Calculated properties

With DFT-HSE06, we obtain for Cd3Pt (P4/mmm) (remark: doubtful) a Fermi-surface average of vF of 11.21 10⁵ m/s.
Calculations on alpha-VIr (Cmmm) (-1.5% uniaxial strain along [100]) with DFT-PBEsol yield a Fermi-surface average of vF of 2.727 10⁵ m/s, an energy relative to the unstrained structure of 2.604 meV/atom and a σ_uniaxial (tensile > 0) of -4.412 GPa.
With optB86b-vdW, we obtain for L12 Pd3Pt (biaxially strained by -3% in the (001) plane) (remark: doubtful) a Fermi-surface average of vF of 2.599 10⁵ m/s.
Calculations on CuAuBa2 (P4/mmm) with rev-vdW-DF2 (remark: doubtful) yield a Fermi-surface average of vF of 4.019 10⁵ m/s.
With DFT-PBEsol, we obtain for PtAl (Pm-3m) (cell parameters taken from ScPt) (remark: doubtful) a Fermi-surface average of vF of 8.829 10⁵ m/s.
Calculations on Pd2WNb (Pmmm) with AM05 (remark: doubtful) yield a Fermi-surface average of vF of 4.072 10⁵ m/s.
Calculations on In2PtAg (P4/mmm) with DFT-PBEsol (remark: doubtful) yield a Fermi-surface average of vF of 10.55 10⁵ m/s.
Calculations on TiSi (P4/mmm) (cell parameters taken from TiAl) with MS2 yield a Fermi-surface average of vF of 4.573 10⁵ m/s.
Calculations on Zr2AgAl (P4/mmm) (+0.5% uniaxial strain along [110]) with MS-B86bl yield a Fermi-surface average of vF of 3.605 10⁵ m/s, an energy relative to the unstrained structure of 0.101 meV/atom and a σ_uniaxial (tensile > 0) of 0.525 GPa.
Calculations on RuAu3 (Pm-3m) with BEEF-vdW yield a Fermi-surface average of vF of 2.416 10⁵ m/s.
With r²SCAN+SOC, we obtain for YLa2Al (I-4m2) a Fermi-surface average of vF of 2.761 10⁵ m/s.
With WC, we obtain for BaCuGe2 (R-3m) a Fermi-surface average of vF of 6.460 10⁵ m/s.
Calculations on BaRuAs2 (R-3m) with DFT-r2SCAN (remark: doubtful) yield a Fermi-surface average of vF of 3.185 10⁵ m/s.
Calculations on SnInCuMg (P3m1) with DFT-r2SCAN (remark: doubtful) yield a Fermi-surface average of vF of 9.455 10⁵ m/s.
With DFT-PBEsol, we obtain for In2Rh (P4/mmm) a Fermi-surface average of vF of 7.233 10⁵ m/s, a G_VRH of 48.12 GPa, a modulus of elasticity (Hill average) of 126.1 GPa, an isotropically averaged Drude plasma energy of 6.083 eV, an intraband plasma frequency ωp (E ∥ ab) of 6.665 eV and a Drude plasma energy ħω_p along the c axis of 4.708 eV.
Calculations on AlIn2La (P4/mmm) with rVV10 (remark: doubtful) yield a Fermi-surface average of vF of 6.187 10⁵ m/s.